Simulation summary

Task: estimate the HISS result for a freestanding sheet of ZrSnTeS3 (remark: doubtful).
Answer: WF 5.9 eV

Task: estimate the PBEsol result for a freestanding sheet of WNI.
Answer: WF 3.4 eV

Q: What does PBEsol give for a freestanding sheet of niobium molybdenum sulfide NbMoS4 (+4% biaxial strain in its plane)?
A: The WF is 6.1 eV.

Task: estimate the rSCAN result for a freestanding sheet of FeCoPI (+1% biaxial strain in its plane) (remark: doubtful).
Answer: WF 3.1 eV